Calculated properties

Compound, Space group, Case, Method, Remark, Substitution energy [eV]
rhombohedral Cs1 O3 Rb1 Sn2, "R-3m, #166", "S atom occupying an O lattice site, 1 in every 12 substituted", r²SCAN+D3(BJ), doubtful: it includes the strain energy of another functional's geometry, 2.03
monoclinic Mo3 S4 Ta1 Te4, "Pm, #6", "Sb atom occupying a Te lattice site (site 3 of 4), 1 in every 8 substituted", vdW-DF2, doubtful: it includes the strain energy of another functional's geometry, 0.91
tetragonal Si1 Sn1 Te2 Zr2, "P-4m2, #115", "Hf atom occupying a Zr lattice site, 1 in every 8 substituted", PBEsol, -, 0.42
rhombohedral MoB2, -, "Ga atom occupying a Mo lattice site, 1 in every 8 substituted", HSE06, -, 3.33
Co3CuAl4, P4/mmm, "Ga substituting for Al (13-fold site), 1 in 16", HSE06, doubtful: it includes the strain energy of another functional's geometry, 0.60
triclinic ordered In0.625Ga0.375P, "P1, #1", "Pb atom occupying an In lattice site (site 1 of 5), 1 in every 10 substituted", r²SCAN+rVV10, -, 1.86
rhombohedral Ba1 Cu1 Sr2, "R3m, #160", "La atom occupying a Sr lattice site (site 2 of 2), 1 in every 14 substituted", r2SCAN, -, 0.14
cubic Ni1 Ru1 Sc1 Zn1, "F-43m, #216", "La atom occupying a Sc lattice site, 1 in every 8 substituted", HSE06, -, 1.70
elpasolite Cs2AgBiCl6, -, "K atom occupying an Ag lattice site, 1 in every 4 substituted", HSE06, doubtful: it includes the strain energy of another functional's geometry, -2.72
rhombohedral Ba2 La1 O6 Ru1, "R-3, #148", "Ge atom occupying a Ru lattice site, 1 in every 4 substituted", r²SCAN+rVV10, not the ground state, -0.66
rhombohedral Ir1 Li1 O6 Sr3, "R-3c, #167", "Fe atom occupying an Ir lattice site, 1 in every 4 substituted", r²SCAN+rVV10, -, -1.58
hexagonal B1 Ca1 Pd1 Pt3, "P6/mmm, #191", "Cu atom occupying a Pd lattice site, 1 in every 6 substituted", PET-OMAD-S (machine-learned potential), -, 0.11
Hf6Zr2N, Fm-3m, "Mo substituting for Hf, 1 in 24", r2SCAN, -, 1.08
rhombohedral O3 Pb1 Sn1, "R-3, #148", "Bi atom occupying a Sn lattice site, 1 in every 8 substituted", LDA, doubtful: it includes the strain energy of another functional's geometry, 3.29
Au2Pd3Sn2, C2/m, "Ga substituting for Au, 1 in 8", r2SCAN, -, -0.24
Zr3GeO8, I-42m, "Li substituting for Ge, 1 in 4", PBEsol, -, 6.74
tetragonal Ba1 Cd4 Pt2, "P42/mnm, #136", "Hg atom occupying a Cd lattice site, 1 in every 16 substituted", PBEsol, -, 0.08
monoclinic Ca2 Cu4 Ge4 Y1, "C2/m, #12", "Sr atom occupying a Ca lattice site, 1 in every 6 substituted", WC, doubtful: it includes the strain energy of another functional's geometry, 0.51
tetragonal Ag1 Pd3 Ti2, "P4mm, #99", "Pt atom occupying an Ag lattice site, 1 in every 4 substituted", TM, doubtful: it includes the strain energy of another functional's geometry, -1.35
VMo7, R-3m, "Nb substituting for V, 1 in 4", r2SCAN, -, 0.11
SrBiO3, C2/c, "As substituting for Bi (site 2 of 2), 1 in 8", PBEsol, -, -0.94
beta-Ti3Au, Pm-3n, "Cr substituting for Au, 1 in 8", OFR2, doubtful: it includes the strain energy of another functional's geometry, 2.26
hexagonal C2 Sb1 Sc3, "P63/mmc, #194", "W atom occupying a Sc lattice site (3-fold site), 1 in every 18 substituted", r²SCAN-L, doubtful: it includes the strain energy of another functional's geometry, -0.31
triclinic Sb1 Sc1 Se2 Te1, "P1, #1", "Pb atom occupying a Sb lattice site (next to 6 Se), 1 in every 6 substituted", r²SCAN+D3(BJ), doubtful: it includes the strain energy of another functional's geometry, -0.31